First-principles data

- Y3O (yttrium oxide) (P6_322), neutral Y_i center, 24-site supercell: r2SCAN+D3(BJ) DOS near E_F (about ±0.4 eV) 0.887 states/eV per atom
- Nb-Ga compound Nb2Ga (I4/mmm): r2SCAN DOS near E_F (about ±0.4 eV) 0.837 states/eV per atom